First-principles data

## ordered Sc₀.₂₅In₀.₅Al₀.₂₅N in P2/m, No. 10
r2SCAN results
cell volume per atom: 11.3 Å3/atom

## ordered InP₀.₁₂₅As₀.₃₇₅Sb₀.₅ in R3m, No. 160
PET-MAD-S 1.6 (machine-learned potential) results
cell volume per atom: 31.2 Å3/atom